DFT results

Within hybrid DFT (HSE06), the Ge-vacancy pair (GeSi–VO) in low quartz (silica) (charge +1, spin 1/2, about C1 symmetry, nucleus: O with 2 Si at 1.61 Å, 4.28 Å from the atom with the most spin) (remark: this charge is never the stable one) is found to have a ¹⁷O A-tensor eigenvalue of smallest magnitude of -4.43 MHz, a principal component of A(¹⁷O) with the second-largest magnitude of -4.47 MHz, a largest-magnitude principal value of the ¹⁷O hyperfine tensor of -6.41 MHz and a core correction A1c to the ¹⁷O Fermi-contact hyperfine coupling of 0.35 MHz.
Mo in an interstitial position (Moᵢ) in monoclinic hafnium oxide (space group #14) (charge +1, spin 1/2, about C1 symmetry, nucleus: O with 3 Hf at 2.12 to 2.21 Å and 1 Mo at 2.15 Å, 2.15 Å from the atom with the most spin) was studied in hybrid DFT (HSE06), where its ¹⁷O A-tensor eigenvalue of smallest magnitude equals 2.11 MHz, its principal component of A(¹⁷O) with the second-largest magnitude equals 4.22 MHz, its largest-magnitude principal value of the ¹⁷O hyperfine tensor equals -6.80 MHz and its core correction A1c to the ¹⁷O Fermi-contact hyperfine coupling equals 1.21 MHz.